Simulation summary

- cubic NiAl [Pm-3m], Rh randomly substituted for Ni, concentration 24% on the nickel sublattice, 11.8 per 100 sites overall, frozen ions, orientationally averaged: LDA + Kubo-Greenwood on PBEsol geometries electrical resistivity in the T → 0 limit 21.8 μΩ cm, specific residual resistivity of the defects ρ_0/c 1.8 μΩ cm per % of sites
- net deposition reaction HfCl4 (g) + 3 SiH4 (g) -> HfSi (s) + 2 SiCl2 (g) + 6 H2 (g): r2SCAN+rVV10//rev-vdW-DF2 (remark: this method missed its lab check, putting depositions too far uphill) electronic contribution to the reaction energy 4.08 eV, ΔG at 200 °C with each gas at 1 bar 1.57 eV, ΔG at 300 °C with each gas at 1 bar 1.10 eV, ΔG at 400 °C with each gas at 1 bar 0.62 eV
- V_O in an amorphous-Al2O3 stack between TiN(001) electrodes, amorphous Al2O3 region, 5.4 Å away from the last atomic plane of the electrode at interface 1, bonded to 3×Al, 8.6×10¹³ cm⁻²: LAK (remark: one site in one model; includes a wider rearrangement of the stack; a lone defect's would differ; not checked against measurements) gettering energy of this site's O into the electrode on an inner N site, the N moving towards the interface or into it (negative if exothermic) 4.85 eV
- 2H-MoS2 [P63/mmc], Ta on Mo's site next to a vacancy of S, 2H polytype, at the measured lattice, charge -1, atom: S with 2 Mo at 2.38 Å and 1 Ta at 2.41 Å, 2.4 Å from the defect: HSE06 ΔSCF on r2SCAN geometries (remark: such values missed their lab check, which had only other elements) S 2p XPS chemical shift relative to the defect-free host -0.70 eV